- W$_{12}$TaMo [#2]: DFT-r2SCAN average distance from Ta to its 8 nearest neighbors 2.765 angstrom